Simulation summary

[PBEsol] Sn₂GeBi₃Sb₃Se₁₂, 2D slab (remark: doubtful: the cell and its end members may not have kept one structure): ΔE_mix vs. isostructural 2D GeBiSbSe₄ and 2D SnBiSbSe₄ = -1.296 meV/atom